First-principles data

* SiC in Cmmm, +0.8% biaxial strain in the (001) plane: r2SCAN+D3(BJ) longest distance from C to its first shell of neighbours 1.372 Å, strain normal to the (001) plane -0.200 %